{"compound": "ordered HgS0.8Te0.2", "space_group": "I-4m2", "method": "r2SCAN", "formation energy [eV/atom]": -0.20}
{"compound": "La3CaMg2", "space_group": "P4/mmm", "method": "AM05", "formation energy [eV/atom]": -0.04}
{"compound": "Ba3Sc4O9", "space_group": "R-3", "system": "+3% biaxial strain in the (11-20) plane", "method": "rigid-ion Morse (force field)", "energy relative to the unstrained cell [meV/atom]": 19.98, "mean in-plane stress, positive in tension [GPa]": 6.967}
{"compound": "Ti3S3Se2Te", "space_group": "R3", "system": "at a pressure of 1.5 GPa", "method": "PBEsol", "calculated band gap [eV]": 0.00}
{"compound": "In3P2N", "space_group": "P3m1", "method": "r2SCAN+rVV10+SOC", "formation energy [eV/atom]": -0.12}
{"compound": "NiSn2", "space_group": "Fm-3m", "method": "SevenNet-0 (machine-learned potential)", "remark": "without LO-TO splitting", "highest zone-center phonon [cm-1]": 117}
{"compound": "ordered In1.5Al0.5PN", "space_group": "Pmm2", "method": "r2SCAN", "volume [Å³/atom]": 18.7}
{"compound": "BaPt2As", "space_group": "I-42d", "system": "under uniaxial strain of -3% in the [110] direction", "method": "optB88-vdW", "volume [Å³/atom]": 27.9}
{"compound": "In4Al2AsSb5", "space_group": "P3m1", "system": "+2% biaxial strain parallel to (0001)", "method": "HSE06", "calculated smallest direct gap [eV]": 0.267, "energy relative to the unstrained cell [meV/atom]": 8.398, "mean in-plane stress, positive in tension [GPa]": 2.048}
{"compound": "LaRuCo2", "space_group": "C2/m", "method": "HSE12", "density of states within about 0.4 eV of the Fermi level [states/eV per atom]": 0.380, "spin polarisation near the Fermi level [%]": -14.14, "largest spin moment on one atom [μB]": 2.030}
{"compound": "NiC2N2SeS", "space_group": "Cm", "system": "+3% uniaxial strain along [010]", "method": "PBEsol+DMFT", "largest lasting moment of a d shell in the paramagnet [μB]": 1.759, "largest instantaneous moment of a d shell [μB]": 1.842}
{"compound": "CuCdAlS3", "space_group": "Cm", "method": "HSE06", "calculated smallest direct gap [eV]": 1.948}
{"compound": "ordered Cd0.25Zn0.75S0.5Te0.5", "space_group": "R3m", "method": "PET-OMat-S (machine-learned potential)", "formation energy [eV/atom]": -0.53}
{"compound": "Tl2Ga2AlAs5", "space_group": "R3m", "system": "on the lattice of Tl2Ga2AlSb5", "method": "r2SCAN", "density of states within about 0.2 eV of the Fermi level [states/eV per atom]": 0.062}
{"compound": "Rh2CuAl", "space_group": "Fm-3m", "method": "r2SCAN", "remark": "without LO-TO splitting", "highest zone-center phonon [cm-1]": 306}
{"compound": "Sc2SbP", "space_group": "P63/mmc", "method": "optB86b-vdW", "density of states within about 0.2 eV of the Fermi level [states/eV per atom]": 0.395}
{"compound": "ScTiPt2", "space_group": "Pmma", "method": "HSE06", "volume [Å³/atom]": 16.6}
{"compound": "HfSeTe", "space_group": "P3m1", "system": "at a pressure of 1.5 GPa", "method": "rVV10", "lowest optical phonon at the zone centre (negative if imaginary) [cm⁻¹]": 85.59}
{"compound": "zinc-blende mercury telluride", "system": "at a pressure of 8 GPa", "method": "HSE06", "calculated smallest direct gap [eV]": 0.371, "measured": "HgTe (F-43m) at ambient pressure: band gap 0.0 eV (300 K)"}
{"compound": "Ca4NPTe", "space_group": "Cmcm", "method": "PBEsol", "lowest optical phonon at the zone centre (negative if imaginary) [cm⁻¹]": -28.67}
{"compound": "GaAl2P3", "space_group": "Imm2", "system": "at a pressure of 4 GPa", "method": "PBEsol", "volume [Å³/atom]": 19.5}
{"compound": "In2PbBr6", "space_group": "R3", "method": "PET-OMat-S+D3(BJ) (machine-learned potential)", "bulk modulus [GPa]": 9}
{"compound": "CsNa2Sc3Se6", "space_group": "Cm", "method": "r2SCAN", "lowest optical phonon at the zone centre (negative if imaginary) [cm⁻¹]": 63.59, "mean electronic relative permittivity": 6.074, "long-wavelength refractive index (mean over directions)": 2.465}
{"compound": "Mg2TaN3", "space_group": "C2/c", "method": "PBEsol", "static dielectric constant": 22.4}